Computed values

MgZn5S6 (P3m1) | PBEsol | density: 3.819 g/cm³ | mean distance to the nearest neighbour: 2.325 Å | lattice constant a: 3.813 Å | lattice constant c: 18.77 Å | mean distance from the Mg site to its 4 nearest neighbours: 2.402 Å
Sr2HfNbO6 (P4/mmm) | PBEsol | density: 6.729 g/cm³ | mean distance to the nearest neighbour: 2.190 Å | lattice constant a: 4.056 Å | lattice constant c: 8.138 Å | mean distance from the Nb site to its 6 nearest neighbours: 2.022 Å
Zn<sub>3</sub>AsSb (Pm-3m) | PBEsol | density: 5.983 g/cm³ | mean distance to the nearest neighbour: 2.587 Å | lattice constant a: 4.777 Å | mean distance from the Zn site to its 2 nearest neighbours: 2.389 Å
In4AuSb5 (Cm) | PBE | density: 5.980 g/cm³ | mean distance to the nearest neighbour: 2.801 Å | lattice constant a: 15.47 Å | lattice constant b: 4.682 Å | lattice constant c: 11.36 Å | β of the conventional cell: 121.4 °